DFT (r2SCAN) gives FeMgO2 (P4/mmm, No. 123) a net magnetic moment μ of 1.0 μB/atom.
DFT (PBEsol) predicts that the (100) surface of Ti4VGa3 (I4/mcm) (10.0 Å film) has a net magnetic moment μ of 0.1 μB/atom.
DFT (r2SCAN) predicts that a (10-11)-oriented Co4Rh surface (R-3m, No. 166) (8.8 Å film) has a net magnetic moment μ of 1.7 μB/atom.
HISS predicts that a (001)-oriented Au4Fe surface (I4/mmm, No. 139) (9.9 Å film) has a net magnetic moment μ of 0.7 μB/atom.
DFT (r2SCAN) predicts that a (100)-oriented B4Mn3 surface (Immm, No. 71) (4.4 Å film) has a net magnetic moment μ of 1.4 μB/atom.
hybrid DFT (HSE06) predicts that a (10-10)-oriented CoGeMn surface (P-62m, No. 189) (5.3 Å film) has a net magnetic moment μ of 1.7 μB/atom.
HSE06+D3(BJ) predicts that Se6VZr2 (R-3, No. 148) has a net magnetic moment μ of 0.1 μB/atom.
optB88-vdW predicts that a thin film exposing the (100) face of Co3Pd2Pt (about 11 Å thick (on the ordered crystal's own axes), with Ir for the outermost Pd) has a net magnetic moment μ of 1.1 μB/atom.
WC predicts that the (100) surface of Co2Pt2Ni5 (C2/m) (10.2 Å film) has a net magnetic moment μ of 0.9 μB/atom.
HSE12s predicts that a thin film exposing the (010) face of F4NiSr (about 7 Å thick (on the ordered crystal's own axes), with H for the outermost F) has a net magnetic moment μ of 0.3 μB/atom.
AM05 predicts that Ba2NiB2O6 (C2/m) has a net magnetic moment μ of 0.2 μB/atom.
hybrid DFT (HSE06) gives the (101) surface of MnFeAl4 (P4/mmm) (5.6 Å film) a net magnetic moment μ of 1.0 μB/atom.